[SevenNet-l3i5 (machine-learned potential)] C5Si2TaW2 (P3m1): frequency of the lowest Γ-point optical mode (negative values denote imaginary frequencies) = 39.46 1/cm
[r²SCAN+D3(BJ)-ATM] Ca2N3V (C2/c), using the Ca2NbN3 cell parameters: calculated minimum vertical band gap = 1.011 eV